Calculated properties

## Al6GaAs7 in R3m, +3.38% shear deformation between [0001] and [1-100]
PBE+D3(BJ) results
calculated smallest direct gap: 1.130 eV

## ordered W0.5Mo0.5Te2, sheet, under an in-plane biaxial strain of +1%
PBE0@PBE results
calculated smallest direct gap: 2.259 eV